Formula; Space group; Method; Small-sphere absorption in water over the 400–700 nm range [μm²/μm³]; Small-sphere absorption in water over the 700–1350 nm range [μm²/μm³]
Ti2NbAs2; P4/mbm; DFT (r2SCAN); 15; 5.5
HfCo₄Au; F-43m; DFT (r2SCAN); 15; 4.4
IrAuIn4; P4/mmm; DFT (r2SCAN); 20; 3.7
Ba₂In₁₇; R-3m; DFT (r2SCAN); 6.7; 1.8
V3Fe2Pt3; Immm; DFT (r2SCAN); 9.2; 4.4
Ti₂Ta; P6/mmm; DFT (r2SCAN); 13; 4.7
Sr3Zn2; P4/mbm; DFT (r2SCAN); 57; 5.1
Hf₆RuZn₅; Cmmm; DFT (r2SCAN); 13; 3.7
Ni₂CoGe; P4/mmm; DFT (r2SCAN); 14; 2.8
Ca2MgAu4Sn3; P-4m2; DFT (r2SCAN); 19; 7.3
FeRuAl2; P4/mmm; DFT (r2SCAN); 20; 4.8
ScZrFe2; P4/mmm; DFT (r2SCAN); 15; 7.9